When Si substituting for As (site 3 of 3) in a sheet of Ge2AsP (16.7% Si) is calculated with PBE+D3(BJ) (remark: doubtful), the E_vac − E_CBM is 4.80 eV.